DFT results

Calculations on an ordered alloy formed by replacing 1 out of every 16 Mo atoms with Ni in Mo (molybdenum) [#229] (Mo15Ni cell in Pm-3m, no net charge, uniaxial-stress tension in [100], other stress components zero) with DFT-r2SCAN yield a transverse strain (perpendicular to the load and to [010], at 1% tensile strain) of -0.3 %, a transverse strain (perpendicular to the load and to [010], at 2.5% tensile strain) of -0.7 %, a transverse strain (perpendicular to the load and to [010], at 5% tensile strain) of -1.4 %, a transverse strain (perpendicular to the load and to [010], at 7.5% tensile strain) of -2.1 %, a transverse strain (perpendicular to the load and to [010], at 10% tensile strain) of -2.8 % and a transverse strain (perpendicular to the load and to [010], at 11.2% tensile strain) of -3.2 %.